Simulation summary

RPBE run on L21 Cu2InLu finished: density of states within about 0.2 eV of the Fermi level = 0.357 states/eV per atom, mean Fermi velocity = 7.176 10⁵ m/s
PBE0@PBE run on Cl6GeZn, ultrathin sheet, in the ZnGeBr6 lattice finished: computed smallest direct gap = 4.448 eV